Calculated properties

Cs2SeSO5 (P1) by GGA-PBEsol -> bulk modulus 14 GPa
SbRh3 (Pm-3m), on the lattice of VRh3 by AM05 -> density of states within about 0.2 eV of the Fermi level 0.549 states/eV per atom, mean Fermi velocity 3.558 10⁵ m/s
Li2Ni4As3P (Amm2) by r²SCAN -> longitudinal speed of sound in a polycrystal 4.720 km/s, transverse speed of sound in a polycrystal 2.047 km/s, elastic Debye temperature 282.2 K
rhombohedral BaCa3Si8 (No. 155) by r²SCAN -> volume 22 Å³ per atom
orthorhombic HgTe (No. 21) by r²SCAN -> density of states within about 0.4 eV of the Fermi level 0.058 states/eV per atom
TiPt2S2Se4 (P3m1), at 1 GPa by HSE06+D3(BJ) -> volume 19 Å³ per atom
monoclinic Ag3Al5 (No. 10) by rev-vdW-DF2 -> volume 17 Å³ per atom
rhombohedral Cs2AuI (No. 160) by HSE -> formation energy -1.0 eV per atom